Computed values

compound, space group, system, theory, result
MgTi0.75Ge0.25O3, "R-3, no. 148", random solid solution, DFT (r2SCAN), ΔH_mix 11.4 meV/atom; ΔH_mix/[x(1 − x)] 0.304 eV per shared site; volumetric mass density 4.15 g/cc; excess volume relative to Vegard's law 0.1 %
LaV0.5Rh0.5O3, "P21/c, no. 14", random solid solution, r²SCAN+U, ΔH_mix 0.9 meV/atom; ΔH_mix/[x(1 − x)] 0.018 eV per shared site; net spin moment ms 0.00 μB per atom; volumetric mass density 7.10 g/cc; excess volume relative to Vegard's law 0.1 %
LaPd2Ga0.5Sb1.5, P4/nmm, random alloy, DFT (r2SCAN), ΔH_mix -3.4 meV/atom; ΔH_mix/[x(1 − x)] -0.046 eV per shared site; volumetric mass density 8.54 g/cc; excess volume relative to Vegard's law 0.2 %
Ca0.125Sr0.875SiO3, "P-1, no. 2", random solid solution, DFT (r2SCAN), ΔH_mix 1.5 meV/atom; ΔH_mix/[x(1 − x)] 0.068 eV per shared site; volumetric mass density 3.75 g/cc; excess volume relative to Vegard's law 0.0 %
Hf0.37Zr0.63Se2, "P-3m1, no. 164", random solid solution, r²SCAN+rVV10, ΔH_mix 0.4 meV/atom; ΔH_mix/[x(1 − x)] 0.005 eV per shared site; volumetric mass density 6.12 g/cc; excess volume relative to Vegard's law 0.0 %
Pb0.75Rh0.25O2, "P42/mnm, no. 136", random solid solution, DFT (r2SCAN), ΔH_mix 47.4 meV/atom; ΔH_mix/[x(1 − x)] 0.758 eV per shared site; net spin moment ms 0.09 μB per atom; volumetric mass density 8.95 g/cc; excess volume relative to Vegard's law 0.5 %
In0.75Dy0.25TaO4, "P2/c, no. 13", random solid solution, DFT (r2SCAN), ΔH_mix 11.4 meV/atom; ΔH_mix/[x(1 − x)] 0.366 eV per shared site; volumetric mass density 8.40 g/cc; excess volume relative to Vegard's law 1.0 %
BeSSe (Se fraction 0.631), "F-43m, no. 216", random solid solution, DFT (r2SCAN), ΔH_mix 12.1 meV/atom; ΔH_mix/[x(1 − x)] 0.104 eV per shared site; volumetric mass density 3.64 g/cc; excess volume relative to Vegard's law 0.0 %
Ti3.75Sc1.25Si3, "P63/mcm, no. 193", random solid solution, DFT (r2SCAN), ΔH_mix 49.1 meV/atom; ΔH_mix/[x(1 − x)] 0.419 eV per shared site; volumetric mass density 4.07 g/cc; excess volume relative to Vegard's law -0.3 %
GaP0.923N0.077, "F-43m, no. 216", random solid solution, DFT (r2SCAN), ΔH_mix 46.5 meV/atom; ΔH_mix/[x(1 − x)] 1.311 eV per shared site; volumetric mass density 4.25 g/cc; excess volume relative to Vegard's law -0.2 %
Ni0.5Cu0.5Nb2O6, Pbcn, random alloy, r²SCAN+U, ΔH_mix 2.2 meV/atom; ΔH_mix/[x(1 − x)] 0.080 eV per shared site; net spin moment ms 0.17 μB per atom; volumetric mass density 5.62 g/cc; excess volume relative to Vegard's law -0.1 %
Sc0.5Y0.5S, Fm-3m, random alloy, DFT (r2SCAN), ΔH_mix 22.4 meV/atom; ΔH_mix/[x(1 − x)] 0.180 eV per shared site; volumetric mass density 4.23 g/cc; excess volume relative to Vegard's law 0.6 %